First-principles data

| crystal | system | theory | remark | minimum bond distance r_min(Si–Si) [Å] | largest bond length d(Si–Si) [Å] | Si(surface)-Cl(adsorbate) bond distance [Å] |
|---|---|---|---|---|---|---|
| (OH + H)/Si(100)-(2×1) (one pair per dimer, all OH on one side of the row) | surface Si atom (bonded to 3 Si, and to Cl of the adsorbate; 1.6 Å below the adsorbate-free surface's top heavy atom) beside reacted SiHCl3 (split into Cl2H2OSi (with OH from the slab, with no bond to the surface) and Cl (on Si)), adsorbed at an areal density of 0.85/nm² | r2SCAN+rVV10 | other products may be lower | 2.35 | 2.41 | 2.10 |